Compound	System	Method	Remark	¹⁷O quadrupolar coupling constant C_Q [MHz]
amorphous InGaZnO_x (In/Ga/Zn molar ratio 2/1/3)	O atom (bonded to 2 In and 2 Zn; to 1 In and 3 Zn without the defect; 3.74 Å from the defect) at an O vacancy (charge +2; the missing O was bonded to 1 Ga and 3 Zn; nearest metals Zn at 2.3 Å, Zn at 2.4 Å, Zn at 2.6 Å, Ga at 3.0 Å and Zn at 3.4 Å)	HSE06 on r2SCAN geometries	such values missed their lab check; a learned potential made the glass	2.38